The band of the antisymmetric deformation of CH3 bonded to Ga (4 modes per cell) at the reacting site after the step O-H* + GaMe3 → O-GaMe2* + CH4 on alpha-cristobalite SiO2 (101) surface carrying 4.9 × 10¹⁴ single silanols/cm² (1.6 nm² cell) was studied in rev-vdW-DF2 (remark: such values missed their lab check in r2SCAN+rVV10; the product may have lower forms), where its intensity-weighted mean harmonic frequency equals 1406 cm⁻¹.

As on Si's site next to N on Si's site in diamond cubic Si (space group Fd-3m) (charge 0, C3v symmetry, local vibrational mode: the only one, 2-fold degenerate) was studied in DFT (r2SCAN), where its harm. freq. equals 684 cm⁻¹, its harmonic vibrational frequency (64-site supercell, single k-point) equals 685 cm⁻¹ and its harmonic vibrational frequency with the defect's ¹⁴N replaced by ¹⁵N equals 666 cm⁻¹.

Within rev-vdW-DF2, the band of the rock of CH3 bonded to C (mixed with the rock of CH2 bonded to C and N; the 3rd highest in wavenumber of 3 such; 2 modes per cell) at the reacting site after the step N-H* + Hf(NEtMe)4 → N-Hf(NEtMe)3* + HNEtMe on β-Si3N4(0001) surface terminated with 6.0 NH2 and 6.0 NH per nm² (1.5 nm² cell) (remark: such values missed their lab check in r2SCAN+rVV10; the product may have lower forms) is found to have an intensity-weighted mean harmonic frequency of 771 cm⁻¹.

Within DFT (r2SCAN), the (Ta(Hf) + H(i)) complex in monoclinic hafnium(IV) oxide (charge 0, C1 symmetry, local vibrational mode: the 2nd highest of 3) is found to have a harm. freq. of 1284 cm⁻¹ and an ω_harm (defect H → D) of 935 cm⁻¹.

Within RPBE at r2SCAN's lattice, the (Hf(Al) + O(i)) complex in sapphire (aluminum(III) oxide) (charge +1, C1 symmetry, local vibrational mode: the highest of 2, mainly a stretch of O-O) (remark: its lab check passed, but had no case like this) is found to have a harm. freq. of 1046 cm⁻¹.